First-principles data

[DFT-PBE] Zn2SSe [P-4m2]: elastic constant C33 = 88.35 GPa, elastic constant C44 = 40.93 GPa, Poisson's ratio (Hill average) = 0.295, longitudinal speed of sound in a polycrystal = 4.740 km/s, transverse speed of sound in a polycrystal = 2.555 km/s, elastic Debye temperature = 304.0 K
[DFT-PBE] Ba2TiTaO6 [P4/mmm]: elastic constant C33 = 308.2 GPa, elastic constant C44 = 105.1 GPa
[DFT-r2SCAN] Ga2NP [P-4m2]: elastic constant C33 = 165.3 GPa, elastic constant C44 = 90.53 GPa, Poisson's ratio (Hill average) = 0.257, Vickers hardness (empirical estimate) = 11.11 GPa, longitudinal speed of sound in a polycrystal = 6.719 km/s, transverse speed of sound in a polycrystal = 3.843 km/s
[DFT-PBE] AlSc2N3 [I4/mmm]: elastic constant C33 = 370.5 GPa, elastic constant C44 = 177.3 GPa, Poisson's ratio (Hill average) = 0.195, longitudinal speed of sound in a polycrystal = 9.957 km/s, transverse speed of sound in a polycrystal = 6.127 km/s, elastic Debye temperature = 914.2 K
[DFT (LDA)] TlAlSe2 [I4/mcm]: elastic constant C33 = 105.7 GPa, elastic constant C44 = 18.26 GPa, Poisson's ratio (Hill average) = 0.288, longitudinal speed of sound in a polycrystal = 3.119 km/s, transverse speed of sound in a polycrystal = 1.703 km/s, elastic Debye temperature = 195.6 K
[DFT (LDA)] rhombohedral GeSe: elastic constant C33 = 62.68 GPa, elastic constant C44 = 46.32 GPa, Poisson's ratio (Hill average) = 0.227, longitudinal speed of sound in a polycrystal = 4.210 km/s, transverse speed of sound in a polycrystal = 2.502 km/s, elastic Debye temperature = 294.4 K
[DFT-PBEsol] ZrSn3S8 [R-3m]: elastic constant C33 = 77.48 GPa, elastic constant C44 = 21.38 GPa, hole mass (harmonic mean over directions) = 0.873 m_e
[DFT-PBE] GaAlAs2 [P3m1]: elastic constant C33 = 140.1 GPa, elastic constant C44 = 31.92 GPa, Poisson's ratio (Hill average) = 0.246, Vickers hardness (empirical estimate) = 5.919 GPa, longitudinal speed of sound in a polycrystal = 5.184 km/s, transverse speed of sound in a polycrystal = 3.010 km/s